DFT results

HISS predicts that LaGe (Cmcm) has a bulk modulus of 72 GPa.
mBEEF predicts that C12H12N2Te2 (P-1) has a calculated band gap of 1.85 eV.
r2SCAN+rVV10 predicts that Ag12PtNi (P-1) (remark: doubtful: it includes the strain energy of another functional's geometry) has a formation energy of 0.05 eV/atom.
MACE-MPA-0 (machine-learned potential) predicts that ZnCu2Ca2 (Immm) has a lowest optical phonon at the zone centre (negative if imaginary) of 85.98 cm⁻¹.
HSE06 hybrid DFT gives NiMnGe (P63/mmc) (spins up-up-down-down) a magnetic moment of 0.00 μB/atom.
WC predicts that Ga3Co4V (I4/mmm) (remark: doubtful: it includes the strain energy of another functional's geometry) has a formation energy of -0.33 eV/atom.
r2SCAN meta-GGA gives C9H5N (P-1) a calculated smallest direct gap of 3.245 eV.
HSE06 hybrid DFT gives Cd7MgSeTe7 (Pmm2) a calculated smallest direct gap of 1.607 eV.
rSCAN predicts that Au4PtY (F-43m) has a density of states within about 0.2 eV of the Fermi level of 0.540 states/eV per atom.
rVV10 gives C12H10Cl2ZnN2O4 (P-1) (remark: doubtful) a hole mass (harmonic mean over directions) of 1.560 m_e.
DFT (PBEsol) gives Ni3PtCo2 (P3m1) (-3.6% biaxial strain in the (0001) plane) a magnetic moment of 0.89 μB/atom.
HSE06 hybrid DFT predicts that Ni4Pt3Mn (P4/mmm) (-0.5% biaxial strain in the (001) plane) (remark: not the ground state) has a density of states within about 0.2 eV of the Fermi level of 0.363 states/eV per atom, a spin polarisation near the Fermi level of -40.02 % and a largest spin moment on one atom of 3.925 μB.